HISS run on HfTiIr2Co2Ga2 in P-4m2, tetragonal, cell parameters taken from HfMnIr2Co2Ga2 finished: net magnetization = 0.2 μ_B/atom
BEEF-vdW run on V2TiReS8 in Pmm2, orthorhombic, Pmm2 configuration, 57% heteroatomic pairs finished: net magnetization = 0.1 μ_B/atom
r2SCAN run on NbCo6Ti5 in Cmmm, orthorhombic finished: net magnetization = 0.5 μ_B/atom
PBEsol+SOC run on ZrCrSb in Pnma, orthorhombic finished: net magnetization = 0.0 μ_B/atom
optB88-vdW+U run on Pu2O2S in P-3m1, trigonal, under uniaxial strain of +2.4% in the [0001] direction, other dimensions fixed finished: net magnetization = 2.0 μ_B/atom
PBEsol run on LiSmSe2 in R-3m finished: net magnetization = 1.2 μ_B/atom
SOGGA run on full-Heusler ZrCo2Ga finished: net magnetization = 0.2 μ_B/atom
rMS-RPBEl run on Fe7Ga in I4/mmm, tetragonal finished: net magnetization = 2.1 μ_B/atom
rev-vdW-DF2 run on VPt3Se6Te2 in P3m1, trigonal, +2% [11-20] uniaxial strain finished: net magnetization = 0.1 μ_B/atom
r2SCAN run on Pd4Co5Ni in P-6m2, hexagonal finished: net magnetization = 1.2 μ_B/atom
PBEsol run on FeCo3Pd in Imm2 finished: net magnetization = 1.6 μ_B/atom
PBEsol+SOC run on ScIr2Co in P4/mmm, tetragonal finished: net magnetization = 0.2 μ_B/atom